DFT results

r2SCAN+rVV10 run on KIn2Bi3 (111) in P-421m, no. 113 finished: surface energy = 0.44 J m-2
r2SCAN run on SrSc2O (11-20) in R-3m, no. 166 finished: surface energy = 0.45 J m-2
r2SCAN run on NaIrGe (101) in Pnma, no. 62 finished: surface energy = 0.66 J m-2
r2SCAN run on MgNiAl4 (010) in Cmcm, no. 63, non-spin-polarized finished: surface energy = 1.22 J m-2
r2SCAN+rVV10 run on SrGe2P2 (112) in P42mc, no. 105 (remark: perhaps lowered by a distortion) finished: surface energy = 0.91 J m-2
r2SCAN run on Y2Pd5Ga5 (021) in Pmmm, no. 47 finished: surface energy = 1.30 J m-2
r2SCAN run on Na2ZrS3 in C2/m, (131) surface finished: surface energy = 0.41 J m-2
r2SCAN run on Ni3Cu (111) in Pm-3m, no. 221 finished: surface energy = 1.98 J m-2
r2SCAN+rVV10 run on HgSnBi2 in Pmmn, (001) surface finished: surface energy = 0.46 J m-2
r2SCAN run on YHf2N3 (10-14) in P63/mmc, no. 194 finished: surface energy = 1.81 J m-2
r2SCAN run on Ag8Zn4MnSc3F28 in Pm, (100) surface finished: surface energy = 0.54 J m-2
r2SCAN run on Zr2V3Si4 in P21/c, (11-1) surface finished: surface energy = 2.47 J m-2